Calculated properties

Calculations on Sr3CaSe8 (P2) with AM05 yield an excess enthalpy over a mechanical mixture of C2/c SrSe2 and C2/c CaSe2 of 3.310 meV atom⁻¹.
Calculations on ordered Sr0.5Ca0.5Se2 (C2) with SCAN (remark: doubtful: it includes the strain energy of another functional's geometry) yield an excess enthalpy over a mechanical mixture of C2/c SrSe2 and C2/c CaSe2 of 2.204 meV atom⁻¹.